DFT results

According to PBEsol, orthorhombic ordered Sn0.25Ge0.75 (0 0 1) [Cmcm, No. 63] (8.3 Å film with H-terminated surfaces) has a surface formation energy with respect to the bulk and H2 molecules of 0.353 J m-2.
According to HSE12, the (010) surface of Cs2BaCd2Te4 [C2/m] (9.4 Å film) has a calculated Eg (direct) of 2.013 eV.